Computed values

Q: What does ωB97X-D3(BJ) give for gaseous SnCl2Br⁺ (singlet, cation of: bromodichlorotin)?
A: The zero-point energy is 0.094 eV.